DFT results

| compound | symmetry | theory | formation energy [eV/atom] |
|---|---|---|---|
| Ca₃GeO₅ | P4̄3m | rSCAN | -2.8 |
| ScNa₂H₅ | P4/mmm | HSE | -0.2 |